{"compound": "amorphous InGaZnO4", "system": "H atom (neighbours Ga at 1.59 Å (which has 3 O), Zn at 2.18 Å (4 O); nearest O at 2.60 and 2.64 Å) at an O vacancy holding two H (charge 0; as two H on metals; the missing O was bonded to 1 In, 1 Ga and 1 Zn; nearest metals Ga at 1.9 Å, Zn at 2.3 Å, In at 2.5 Å, Ga at 2.8 Å and Ga at 3.1 Å)", "method": "DFT (r2SCAN)", "remark": "such values missed their lab check, which had only other elements; a learned potential made the glass; includes a lasting rearrangement of the glass", "C_Q (e²qQ/h) of ²H [MHz]": 0.068, "ηQ": 0.16}
{"compound": "amorphous In-Ga-Zn-O (In:Ga:Zn = 1:1:4)", "system": "Ga atom (with a share of the trapped electrons; neighbours O at 1.84, 1.86 and 1.90 Å; nearest metal Zn at 2.51 Å; 1.63 Å from the defect) at an O vacancy (charge 0; the missing O was bonded to 1 Ga and 2 Zn; nearest metals Zn at 1.5 Å, Ga at 1.6 Å, Zn at 1.8 Å, Zn at 3.4 Å and In at 3.6 Å)", "method": "DFT (r2SCAN)", "remark": "such values missed their lab check; a learned potential made the glass", "⁷¹Ga C_Q [MHz]": 14.4, "ηQ": 0.86}
{"compound": "splitting of surface-bound CH2CCHC into surface-bound CHCCHC and one hydrogen adatom on the nickel/silicon-terminated (010) face of NiSi (b the shortest axis, c the longest)", "method": "optB88-vdW//rev-vdW-DF2", "remark": "the same calculation in rev-vdW-DF2 missed its lab check; the surface itself rearranges", "transition-state energy relative to the adsorbed reactant [eV]": 1.23}
{"compound": "amorphous indium zinc oxide with an atomic In:Zn ratio of 2:1", "system": "O atom (bonded to 3 In and 1 Zn; 3.95 Å from the defect) at interstitial H (charge +1; as a hydroxyl; nearest metals In at 2.6 Å, In at 2.6 Å, Zn at 2.7 Å, Zn at 2.8 Å and Zn at 3.0 Å)", "method": "DFT (r2SCAN)", "remark": "not checked against measurements; a learned potential made the glass; includes a lasting rearrangement of the glass; without the cell's charged background, about 0.2 eV higher per unit of positive charge; with the core hole its sign may differ", "initial-state O 1s core-level binding energy shift relative to the O average in the defect-free film [eV]": 0.17, "initial-state oxygen 1s core-electron binding energy minus that of the same atom without the defect [eV]": -0.05}
{"compound": "adsorbate-free Pt (111) facet", "system": "O atom (in CO; bonded to C) of the adsorbed product of the step Mo(CO)6 → Mo(CO)5* + CO*, adsorption density 0.94 nm⁻²", "method": "RPBE ΔSCF on r2SCAN+rVV10 geometries", "remark": "not checked against measurements; the program warned about the relaxation's electronic state; the product may have lower forms", "O 1s XPS chemical shift (work function of the adsorbate-free surface added) from O bound to C in gas-phase molybdenum hexacarbonyl [eV]": -3.68}
{"compound": "wurtzite AlN with 33.3% Dy on the cation sublattice", "system": "0 GPa, Al32Dy16N48 quasirandom supercell, single configuration", "method": "DFT (LDA)", "remark": "the same calculation in r2SCAN+rVV10 missed its lab check", "electronic dielectric constant in the basal plane": 5.72, "εzz^∞ (z ∥ c)": 5.81}
{"compound": "Si22C22O33H66 supercell representing low-k OSG (SiCOH) with one terminal methyl per Si", "system": "reaction Si-O + HCl → Si-Cl + H-O of one molecule with one Si-O bond, at one 1.64 Å bond picked for a low transition state, with the attacked Si bonded to O at 1.61, O at 1.64, O at 1.64 and C at 1.84 Å, and the leaving O to 2 Si at an angle of 127° to the bond", "method": "r2SCAN on r2SCAN+rVV10 geometries", "remark": "not checked against measurements; the glass is a bond-switching model", "encounter complex energy relative to the infinitely separated molecule and glass [eV]": -0.28}
{"compound": "methylated amorphous SiO2 (a model of SiOCH), with 2.8 Si-CH3 and 1.4 OH per nm²", "system": "reaction benzotriazole → C6H4N3* + H* (by N-H scission, opening one of the surface's Si-O bonds), 1.45 nm² cell", "method": "r2SCAN+rVV10", "remark": "one patch of a glass that a learned potential made; the slab may have a lower form", "length of the new H-O bond in the product [Å]": 0.99, "length of the new N-Si bond in the product [Å]": 1.83}
{"compound": "[Cu(C2H8N2)(H2O)]⁺ cation in water", "system": "distorted trigonal planar, singlet, ligand bound by 2 amine N; ligand, in any protonation state: ethylenediamine", "method": "B3LYP-D4/C-PCM with no outer waters", "shortest bond length from Cu to the ligand's amine N [Å]": 2.081, "longest bond length from Cu to the ligand's amine N [Å]": 2.100, "distance between copper and the coordinated water oxygen [Å]": 2.002}
{"compound": "a 6-atom Ni cluster on bare MgO(100)", "system": "unreacted with the surface", "method": "rev-vdW-DF2", "remark": "the same calculation in r2SCAN+rVV10 missed its lab check; the flat form isn't level", "energy of the heaped or upright form less the flat-lying form [eV]": -1.47}
{"compound": "monoclinic HfO2(001) on amorphous SiO2", "system": "O atom (bonded to 2 Si at 1.59 to 1.79 Å with an angle of 134°; 2.3 Å from the defect's centre; 4.1 Å into the amorphous SiO2 from the interface) at interstitial H (charge -1; 5.2 Å into the amorphous SiO2 from the interface) in a stack", "method": "r2SCAN ΔSCF on HSE06 geometries", "remark": "atoms' shifts narrowly missed their lab check; one small model of the interface; includes this model's interface dipole", "O 1s CLS vs. the average BE in the defect-free m-HfO2 interior [eV]": -0.62}
{"compound": "gaseous Nb(NEt2)2", "system": "name: bis(diethylamido)niobium", "method": "PBE0-D3(BJ)//ωB97X-D3(BJ)", "remark": "the doublet is spin-contaminated, so the true gap may differ much", "doublet–quartet electronic energy gap (ED − EQ) [eV]": 0.49}
{"compound": "[SiO2(OH)2]²⁻(aq)", "system": "singlet with a tetrahedral ligand arrangement", "method": "B3LYP-D4/C-PCM with no outer waters", "harmonic wavenumber of the highest-frequency mode [cm⁻¹]": 3818}
{"compound": "Al-terminated RuAl(100) with one Ru atom 1.3 Å below the surface replaced by B", "system": "B does not stay on-site when relaxed", "method": "RPBE on rescaled rev-vdW-DF2 geometries", "remark": "the same calculation in rev-vdW-DF2 missed its lab check on pure metals", "ΔE_sub (B from BH3(g) − 3/2 H2(g), Ru to Ru(s)) [eV]": 1.74, "energy of the impurity at this site relative to the same kind of site 4.3 Å deep (negative means more stable here) [eV]": 0.34}
{"compound": "N2H4* + F* → NH2NH* + HF* on Rh(111)", "method": "harmonic transition-state theory on r2SCAN+rVV10//rev-vdW-DF2", "remark": "the same calculation in rev-vdW-DF2 missed its lab check on barriers; a lower minimum lies just before the saddle; the slab's lower magnetic state isn't used", "log10 of the site-normalized forward rate constant in s⁻¹ at unit coverages, 200 °C": 11.3, "log10 of the site-normalized forward rate constant in s⁻¹ at unit coverages, 300 °C": 11.6, "log10 of the site-normalized forward rate constant in s⁻¹ at unit coverages, 400 °C": 11.7}
{"compound": "isolated neutral V–Au atom pair", "system": "unrestricted formalism, lowest electronic state obtained", "method": "scalar-relativistic r2SCAN", "net number of unpaired electrons at 0.7 Å": 4, "net number of unpaired electrons at 0.8 Å": 4, "net number of unpaired electrons at 0.9 Å": 4, "net number of unpaired electrons at 1 Å": 4, "net number of unpaired electrons at 1.1 Å": 4, "net number of unpaired electrons at 1.2 Å": 4}